At the PBEsol+D3(BJ) level, the wurtzite cadmium(II) selenide (10-10) surface (t<sub>film</sub> = 11.2 Å) (remark: doubtful: it includes the strain energy of another functional's geometry) shows a surface energy of 0.50 J/m².
At the DFT-PBE level, the trigonal C1 Hf1 N2 Zr2 (10-10) surface (P-3m1, No. 164) (t<sub>film</sub> = 5.6 Å) (remark: doubtful: it includes the strain energy of another functional's geometry) shows a surface energy of 2.74 J/m².
At the PBE+D3 level, the (11-20) surface of Sr2CaF6 (P-3m1) (5.9 Å film) shows a surface energy of 0.84 J/m².
At the WC level, the (110) surface of PtAl (P4/mmm) (13.7 Å film) (remark: doubtful: it includes the strain energy of another functional's geometry) shows a surface energy of 1.06 J/m².
At the PET-OMAD-S (machine-learned potential) level, the (0001) surface of rhombohedral Sb (R-3m) (14.7 Å film) shows a surface energy of 0.28 J/m².
According to DFT-PBE, the monoclinic Co2 Fe1 Se4 (001) surface (C2/m, No. 12) (t<sub>film</sub> = 5.4 Å) has a surface energy of 0.63 J/m².
According to PET-OMAD-S (machine-learned potential), the tetragonal ordered SrZr<sub>0.5</sub>Ti<sub>0.5</sub>O<sub>3</sub> (100) surface (I4/m, No. 87) (t<sub>film</sub> = 8.4 Å) has a surface energy of 1.12 J/m².
At the WC level, the tetragonal C1 Ge2 Si2 Sn1 (100) surface (I-4m2, No. 119) (t<sub>film</sub> = 7.3 Å) (remark: doubtful: it includes the strain energy of another functional's geometry) shows a surface energy of 0.49 J/m².
At the DFT (LDA) level, the (111) surface of NiSi2 (Fm-3m) (12.4 Å film) shows a surface energy of 1.27 J/m².
According to SevenNet-0 (machine-learned potential), the (001) surface plane of orthorhombic ZrRuP (zirconium ruthenium phosphide) (Pnma, No. 62) (t<sub>film</sub> = 3.6 Å) has a surface energy of 1.66 J/m².
At the DFT-PBEsol level, the hexagonal Co1 Cu1 (11-20) surface (P-6m2, No. 187) (t<sub>film</sub> = 4.9 Å) shows a surface energy of 2.33 J/m².
According to DFT-PBEsol, the rhombohedral ordered AlAs<sub>0.5</sub>Sb<sub>0.5</sub> (11-20) surface (R3m, No. 160) (t<sub>film</sub> = 4.2 Å) has a surface energy of 0.55 J/m².